{"compound": "Ga₂GeO₅", "space_group": "C2/m", "method": "HSE06", "theoretical electronic band gap [eV]": 4.6}
{"compound": "Ir₂Te₃", "space_group": "Pbcn", "method": "HSE06", "theoretical electronic band gap [eV]": 0.0}